C$_{18}$H$_{20}$CuN$_6$O$_8$ in P-1
functional: r2SCAN+rVV10
on-site magnetic moment m_Cu: 0.72 μB